{"formula": "CsAuC2", "sg": "P42/mmc", "xc": "PBEsol", "theoretical E_g (direct) [eV]": 1.904}
{"formula": "ZnSe (zinc monoselenide)", "sg": "P63mc", "case": "initial symmetry P63mc, configuration 1", "lab value": "ZnSe (zincblende, F-43m): band gap 2.7 eV (298 K)", "xc": "HSE06", "theoretical E_g (direct) [eV]": 2.460}
{"formula": "Si10H16O5", "sg": "P1", "case": "under 2 GPa", "xc": "r2SCAN+D3(BJ)", "theoretical E_g (direct) [eV]": 3.433}
{"formula": "Rb2Li4Ac2BiSb3", "sg": "Cm", "xc": "SOGGA", "theoretical E_g (direct) [eV]": 0.753}